DFT results

H-Si(100)(2×1) with one Si-H bond on each dimer atom, one impact of a neutral 50 eV Ar atom, 0° incidence, line of flight 0.35 Å from H located 1.4 Å above the top and 0.28 Å from Si located at the top, surface temperature 0 K by r²SCAN+rVV10 on r²SCAN geometries (remark: not checked against measurements; not converged with the k-mesh; one trajectory, not a mean) → net impact-induced energy change after slab relaxation, counting departed species at rest and taking the unimpacted slab plus free projectile as zero 9.45 eV